Simulation summary

[r2SCAN+rVV10] OsAgCl5 (C2/c): nearest neighbours (Os–Cl) = 2.27 Å, nearest neighbours (Ag–Cl) = 2.49 Å
[r²SCAN] TaCsTeO6 (P312): nearest neighbours (Te–O) = 1.94 Å, nearest neighbours (Ta–O) = 2.00 Å, nearest neighbours (Cs–O) = 3.09 Å
[r²SCAN] NiCo2 (Immm): nearest neighbours (Co–Co) = 2.42 Å, nearest neighbours (Ni–Ni) = 2.42 Å
[r²SCAN] Ga3In4PdBa2 (P-4m2): nearest neighbours (In–Ga) = 2.74 Å, nearest neighbours (Pd–In) = 2.74 Å, nearest neighbours (Ba–Pd) = 3.64 Å
[r²SCAN] PdCs2H6 (Fm-3m): nearest neighbours (Pd–H) = 1.63 Å, nearest neighbours (Cs–H) = 3.24 Å
[r2SCAN+U] NpY3Rb3O8 (R-3m): nearest neighbours (Np–O) = 2.26 Å, nearest neighbours (Y–O) = 2.30 Å, nearest neighbours (Rb–O) = 2.96 Å
[r²SCAN] Pt5Si (C2/m): nearest neighbours (Pt–Si) = 2.38 Å, nearest neighbours (Pt–Pt) = 2.72 Å
[r2SCAN+U+rVV10] Fr3CoBr5 (I4/mcm): nearest neighbours (Co–Br) = 2.41 Å, nearest neighbours (Fr–Br) = 3.62 Å